formula	symmetry	system	functional	remark	result
HfPd<sub>4</sub>Au<sub>4</sub>	I4/mmm, no. 139	-	r²SCAN	-	DOS(E<sub>F</sub>) (with SOC) 0.21 per eV per atom
YbCN<sub>3</sub>H<sub>3</sub>	P6<sub>3</sub>/m, no. 176	-	r²SCAN	-	D(E<sub>F</sub>) 0.22 per eV per atom
Tl2MnSb2S6	C2/m	-	r2SCAN+rVV10	-	formation energy per atom -0.45 eV per atom
V2O3	Iba2	-	r2SCAN+U shifted to the HSE06 gap	-	n (E ∥ a, λ = 589 nm) 2.34; refractive index for 589 nm light polarised parallel to the b-axis 2.39; RI at 589 nm (along c) 2.41
HfMn<sub>2</sub>Pd<sub>9</sub>	P4/mmm, no. 123	-	r²SCAN	-	cell volume per atom 15.2 Å³/atom
SrPd<sub>2</sub>GaSn	P4/nmm, no. 129	-	r²SCAN	-	Pd 4d orbital occupancy per atom 9.4; Pd 4d-band center vs. E<sub>F</sub> (occupied states) -3.31 eV; Ga 4s orbital occupancy per atom 1.3; Ga 4s-band center vs. E<sub>F</sub> (occupied states) -6.37 eV; Ga 4p orbital occupancy per atom 2.2; Ga 4p-band center vs. E<sub>F</sub> (occupied states) -2.69 eV
BaSm<sub>2</sub>NiO<sub>5</sub>	Immm, no. 71	-	HSE	4f moments left out	maximum absolute site-projected moment within Ni spheres 1.64 Bohr magnetons
Pd<sub>2</sub>PtAu<sub>9</sub>	P4/mmm, no. 123	-	r²SCAN	-	formation energy per atom -0.05 eV per atom
Zr<sub>3</sub>IrPt<sub>2</sub>Al<sub>3</sub>	P-62m, no. 189	193Ir Mössbauer spectrum	r²SCAN	-	chemical isomer shift of Ir relative to iridium metal 1.50 mm/s
RbCr<sub>2</sub>F<sub>12</sub>	P1, no. 1	-	HSE	-	maximum absolute site-projected moment within Cr spheres 0.54 Bohr magnetons
Mo<sub>6</sub>FeRh<sub>3</sub>N<sub>2</sub>	P2<sub>1</sub>, no. 4	-	r²SCAN	-	magnetic moment per atom 0.33 Bohr magnetons per atom
Zr<sub>3</sub>PdZn<sub>8</sub>	R3m, no. 160	-	r²SCAN	-	magnetic moment per atom 0.14 Bohr magnetons per atom
CaAlTeO<sub>6</sub>	P-31c, no. 163	-	r²SCAN	-	d ln μ/d ln V of the magnetic moment μ 0.08; bulk modulus B 101 GPa
YbCu<sub>4</sub>Cd	F-43m, no. 216	-	r²SCAN	-	D(E<sub>F</sub>) 0.72 per eV per atom
CeNiPuO<sub>6</sub>	P-31c, no. 163	-	r2SCAN+U	-	Ce local moment 0.09 Bohr magnetons; Ni local moment 1.65 Bohr magnetons; Pu local moment 2.07 Bohr magnetons; O local moment -0.04 Bohr magnetons
La<sub>3</sub>Se<sub>2</sub>S	P-3m1, no. 164	-	r2SCAN+rVV10	-	L* 58; CIELAB a* 16; CIELAB b* 13; chroma C* 21